{"formula": "trigonal Al3ScN4", "sg": "P3m1, #156", "case": "+0.5% biaxial strain in the (0001) plane", "xc": "vdW-DF2", "energy relative to the unstrained cell [meV/atom]": 0.590, "mean in-plane stress, positive in tension [GPa]": 1.700}
{"formula": "rhombohedral CuScO2", "xc": "r²SCAN", "lowest optical phonon at the zone centre (negative if imaginary) [cm⁻¹]": 138.0}